First-principles data

Compound  System  Theory  Remark  Energy gained by binding H, relative to interstitial H 5.7 Å into a-Si3N4, for EF at the Al0.25Ga0.75N valence-band edge [eV]  H binding energy, EF at the center of the Al0.25Ga0.75N band gap, reference interstitial H 5.7 Å into amorphous Si3N4, positive when bound [eV]
Si₂=N• dangling bond with added H near the polar-face Si3N4/Al0.25Ga0.75N interface  1.8 Å into amorphous Si3N4 from interface 2 (N face, (000-1), of Al0.25Ga0.75N)  DFT-HSE06  one site in one model; a lower structure may be missing; not checked against measurements  0.16  1.79